At the HSE12 level, Ta2W3 (P4/mmm) shows a calculated band gap of 0.00 eV. At the PBEsol level, aluminum replacing oxygen (Al_O) in SrRu2O6 (#162) (5.56% Al) shows a reflectance at 589 nm of 9.504 %, a refractive index at 589 nm of 1.797, an extinction coefficient at 589 nm of 0.346, a refractive index at 193 nm of 2.217 and an extinction coefficient at 193 nm of 1.464. At the r2SCAN level, cadmium replacing indium (Cd_In) in a sheet of In2Si2P3Br3 (25% Cd) shows a height between the outermost atoms of 4.386 Å, a mean distance from the doped site to its 3 nearest neighbours of 2.489 Å and a change in area per atom of -0.514 %. At the PET-OMAD-S (machine-learned potential) level, Ag2Zn2AlGaSe6 (#1) shows a volume of 23.6 Å³ per atom.